Computed values

* MgCoRhGe (space group F-43m): r2SCAN shear modulus 70.7 GPa, tensile modulus 183 GPa, Poisson ratio (ν) 0.29, mass per unit volume 8.09 g/cc, hydrostatic bulk modulus 148 GPa, universal anisotropic index 0.28
* Zn3TeO6 (space group C2/c): r2SCAN shear modulus 52.5 GPa, tensile modulus 141 GPa, Poisson ratio (ν) 0.35, mass per unit volume 6.07 g/cc, hydrostatic bulk modulus 152 GPa, universal anisotropic index 0.95
* YZrCu4Si4 (space group P4/mmm): r2SCAN shear modulus 81.2 GPa, tensile modulus 204 GPa, Poisson ratio (ν) 0.26, mass per unit volume 6.10 g/cc, hydrostatic bulk modulus 139 GPa, universal anisotropic index 0.16
* KYbO2 (space group P63/mmc): r2SCAN shear modulus 54.9 GPa, tensile modulus 137 GPa, Poisson ratio (ν) 0.25, mass per unit volume 6.60 g/cc, hydrostatic bulk modulus 90.6 GPa, universal anisotropic index 0.85 [expt.: KYbO2 (α-NaFeO2 type, R-3m): density = 6.61 g/cm³ (X-ray density)]